Computed values

At the mBJ level, CdZnTe2 (space group No. 115) shows a calculated energy gap of 2.23 eV.